DFT results

* (20$\bar{2}$1) SrCo$_2$In$_9$ surface in P6/mmm, hexagonal, no spin: DFT-r2SCAN surface energy σ 0.72 J/m2
* MnGa2Se4 in I-4, (103) surface: r2SCAN+rVV10 surface energy σ 0.68 J/m2
* (101) Ag$_2$CdZn$_3$Ga$_2$S$_8$ surface in P$\bar{4}$, tetragonal: r2SCAN+rVV10 surface energy σ 0.68 J/m2
* (11$\bar{2}$1) SrPd$_5$ surface in P6/mmm, hexagonal: r2SCAN+rVV10 surface energy σ 1.61 J/m2
* (110) BeZnSi$_2$As$_4$ surface in I$\bar{4}$, tetragonal: DFT-r2SCAN surface energy σ 0.87 J/m2
* (112) Zr$_3$TiO$_8$ surface in I$\bar{4}$2m, tetragonal: DFT-r2SCAN surface energy σ 1.34 J/m2
* (100) LiCaAl$_3$N$_4$ surface in I4$_1$/a, tetragonal: DFT-r2SCAN surface energy σ 1.81 J/m2
* (10$\bar{2}$) lanthanum diarsenide surface in P2$_1$/c, monoclinic: DFT-r2SCAN surface energy σ 0.60 J/m2
* Cd2GeSiAs4 in I-4, (110) surface: r2SCAN+rVV10 surface energy σ 0.74 J/m2
* (131) Pr$_2$GeAs surface in Cmcm, orthorhombic: DFT-r2SCAN surface energy σ 0.92 J/m2
* (131) YCu$_2$Sb$_2$ surface in Cmcm, orthorhombic: r2SCAN+rVV10 (remark: perhaps lowered by a distortion) surface energy σ 0.98 J/m2
* Zr5Al3N in P63/mcm, (11-22) surface: DFT-r2SCAN surface energy σ 1.78 J/m2
* (110) spinel ZnCo$_2$S$_4$ surface, no spin: DFT-r2SCAN surface energy σ 1.19 J/m2
* (0001) Mg$_2$TaAlB$_8$ surface in P6/mmm, hexagonal: DFT-r2SCAN surface energy σ 1.79 J/m2
* (110) chalcopyrite-type LiPN$_2$ surface: DFT-r2SCAN surface energy σ 2.08 J/m2
* (100) Li$_4$Ca$_3$Ge$_2$N$_6$ surface in C2/m, monoclinic: DFT-r2SCAN surface energy σ 1.10 J/m2
* Hf3PdC in Cmcm, (011) surface: DFT-r2SCAN surface energy σ 1.98 J/m2
* (211) inverse perovskite Ti$_3$InC surface: DFT-r2SCAN surface energy σ 2.49 J/m2
* (100) Zr$_2$Zn surface in I4/mmm, tetragonal: r2SCAN+rVV10 surface energy σ 2.07 J/m2
* cubic Laves phase YCo2 in Fd-3m, (111) surface: DFT-r2SCAN surface energy σ 1.37 J/m2
* (101) BaTi$_2$Nb$_2$O$_6$ surface in P4/mmm, tetragonal: DFT-r2SCAN surface energy σ 1.56 J/m2
* (101) barium tellurate surface in Pbcn, orthorhombic: DFT-r2SCAN surface energy σ 0.56 J/m2
* (100) Cs$_3$SbS$_3$ surface in P2$_1$3, cubic: r2SCAN+rVV10 surface energy σ 0.25 J/m2
* BaGa4O7 in C2/c, (11-1) surface: DFT-r2SCAN (remark: perhaps lowered by a distortion) surface energy σ 1.07 J/m2
* (10$\bar{2}$) Ca$_2$BiF surface in P2$_1$/c, monoclinic: DFT-r2SCAN surface energy σ 0.45 J/m2
* (001) Ba$_5$SbI$_4$ surface in I4/m, tetragonal: DFT-r2SCAN surface energy σ 0.25 J/m2
* (010) C$_6$Te$_2$F$_{12}$ surface in P2$_1$/c, monoclinic: DFT-r2SCAN surface energy σ 0.03 J/m2
* Mg2SiO4 in P-3m1, (11-20) surface: DFT-r2SCAN surface energy σ 1.62 J/m2
* (310) HfTi$_4$Bi$_4$ surface in I4/m, tetragonal: DFT-r2SCAN surface energy σ 0.61 J/m2
* CaIn2Sb2 in P63/mmc, (10-14) surface: r2SCAN+rVV10 surface energy σ 0.69 J/m2
* (110) K$_2$PdBi$_2$ surface in Cmcm, orthorhombic: r2SCAN+rVV10 surface energy σ 0.30 J/m2
* (10$\bar{1}$3) dysprosium surface in P6$_3$/mmc, hexagonal: r2SCAN+rVV10 surface energy σ 1.22 J/m2